{"formula": "clean Pd(111)", "case": "surface Pd atom (bonded to 9 Pd, and to Si and Cl of the adsorbate; 0.2 Å above the adsorbate-free surface's top heavy atom) beside reacted Si2Cl6 (split into Cl3Si (on Pd), 2 × Cl (on Pd) and ClSi (on Pd)), coverage 0.95 per nm²", "xc": "r²SCAN+rVV10", "remark": "other products may be lower", "d_min(Pd–Pd) [angstrom]": 2.79, "longest Pd–Pd bond [angstrom]": 2.88, "Pd–Si(ads) bond length [angstrom]": 2.27, "Pd–Cl(ads) bond length [angstrom]": 2.53}